First-principles data

1. KLi2TiCl6 (P-1, triclinic): HSE06 calculated band-gap energy 2.72 eV
2. Sc3ZrAl8 (R3m, rhombohedral): r2SCAN 11 component of the elastic stiffness tensor in Voigt notation 217 GPa, 12 component of the elastic stiffness tensor in Voigt notation 42.4 GPa, 13 component of the elastic stiffness tensor in Voigt notation 46.6 GPa, 33 component of the elastic stiffness tensor in Voigt notation 212 GPa, 44 component of the elastic stiffness tensor in Voigt notation 90.0 GPa, 14 component of the elastic stiffness tensor in Voigt notation 5.4 GPa